Computed values

MgZnO2 (magnesium zinc oxide) (space group P3m1) (P3m1 order with 33% unlike pairs) was studied in MACE-MPA-0 (machine-learned potential), where its average volume per atom equals 12 Å^3/atom. VTaWC3 (space group P3m1) was studied in PBE (remark: doubtful: it includes the strain energy of another functional's geometry), where its E_form equals -0.3 eV per atom. Within HSE06, ZnGePSb (space group I212121) (on the lattice of ZnSnPSb) is found to have a calculated E_gap of 0.3 eV. Within PBEsol, Al2AsSb (space group P-4m2) (-1% uniaxial strain along [110]) is found to have a strain averaged over the two transverse directions of 0.338 %. BaMnAsBi (space group I-4m2) (on the lattice of BaMnSbBi) was studied in PBE, where its mean nearest-neighbour distance equals 3.048 Å and its ⟨d⟩ from the As site to its 4 NNs equals 2.634 Å. Within rSCAN, a 2D sheet of FeBr2 (iron bromide) is found to have a DOS near EF (about ±0.2 eV) of 0.719 states/eV per atom, a spin polarization near the Fermi level of -100 % and a highest spin magnetic moment among all atomic sites of 3.472 Bohr magnetons. Within PET-OMat-S+D3(BJ) (machine-learned potential), Ga3Al2Sb5 (gallium aluminum antimonide) (space group R3m) (at 6 GPa) is found to have an average volume per atom of 26 Å^3/atom. Within LDA, rock-salt RbH (space group Fm-3m) (-3% biaxial strain in the (001) plane, other dimensions held) is found to have a hole conductivity effective mass (directional harmonic mean) of 0.697 m0, a ΔE vs. the undeformed cell of 6.237 meV/atom and a ⟨σ∥⟩ (tension positive) of -1.442 GPa. the Ni-Ag compound NiAg2 (space group I4/mmm) was studied in PBEsol, where its D_calc equals 10.50 g/cm3, its mean nearest-neighbour distance equals 2.642 Å, its a equals 2.770 Å, its unit-cell edge length c equals 11.31 Å and its ⟨d⟩ from the Ag site to its 12 NNs equals 2.764 Å. Within MACE-MPA-0 (machine-learned potential), CrFeCoSi (space group F-43m) (at 20 GPa) is found to have an average volume per atom of 10 Å^3/atom. Ca2ZrTiO6 (space group P4mm) was studied in PBEsol, where its E_form equals -3.3 eV per atom. ZnGa2Se4 (zinc gallium selenide) (space group Ama2) was studied in PET-OMat-S (machine-learned potential), where its average volume per atom equals 25 Å^3/atom.